{"compound": "NaLi2Sb", "space_group": "Fm-3m, No. 225", "system": "(110) face, 21.5 Å thin film", "method": "HSE", "average distance from each atom to its closest neighbor [angstrom]": 2.879, "z_max − z_min of the slab's atomic positions [angstrom]": 19.50, "shortest interatomic distance d_min [angstrom]": 2.756}